Computed values

Calculations on amorphous oxide of tin and zinc, metal atomic ratio 1:2 with r2SCAN (remark: a learned potential made the glass; not checked against measurements; sensitive to soft modes) yield an ionic part of the static dielectric constant of 10.8.
Calculations on amorphous In_4Ga_1Zn_1O_x with r2SCAN (remark: a learned potential made the glass; sensitive to soft modes) yield an ionic part of the static dielectric constant of 10.1.
With r2SCAN, we obtain for amorphous In_3Sn_1Zn_2O_x (remark: a learned potential made the glass; not checked against measurements; sensitive to soft modes) an ionic part of the static dielectric constant of 10.7.
Calculations on amorphous oxide of indium and antimony, metal atomic ratio 5:1 with r2SCAN (remark: a learned potential made the glass; not checked against measurements; sensitive to soft modes) yield an ionic part of the static dielectric constant of 12.4.
With r2SCAN, we obtain for amorphous In-Sn oxide (In:Sn = 1:1) (remark: a learned potential made the glass; not checked against measurements; sensitive to soft modes) an ionic part of the static dielectric constant of 11.3.